First-principles data

PtSe2, sheet, +1.2% uniaxial strain in its plane, at right angles to a shortest lattice vector | PW91 | calculated direct gap E<sub>g</sub>,dir: 1.533 eV